compound  symmetry  case  method  remark  surface energy [J/m^2]
(10-10) WAs surface  P6<sub>3</sub>mc  5.2-Å-thick slab  revPBE  doubtful: it includes the strain energy of another functional's geometry  0.54
CaBeZnGe2  P4/nmm  (100) surface, 4.0 Å film  DFT (PBE)  doubtful: it includes the strain energy of another functional's geometry  0.80